Simulation summary

We ran transition-state theory on PBEsol on an Rh adatom at a close-packed step edge on Rh(100) (remark: the same calculation in r2SCAN+rVV10 missed its lab check on barriers) and found that its step-down hop rate per path at 25 °C is 7.1e-13 s⁻¹, its step-down hop rate per path at 100 °C is 6.3e-08 s⁻¹, its step-down hop rate per path at 250 °C is 0.028 s⁻¹ and its step-down hop rate per path at 400 °C is 37 s⁻¹.
We ran transition-state theory on RPBE with r2SCAN+rVV10's prefactor on a single Co adatom at a close-packed step on the Cu(100) surface (remark: the same calculation in r2SCAN+rVV10 missed its lab check on barriers) and found that its step-down hop rate per path at 25 °C is 0.018 s⁻¹, its step-down hop rate per path at 100 °C is 14 s⁻¹, its step-down hop rate per path at 250 °C is 27000 s⁻¹ and its step-down hop rate per path at 400 °C is 1.8e+06 s⁻¹.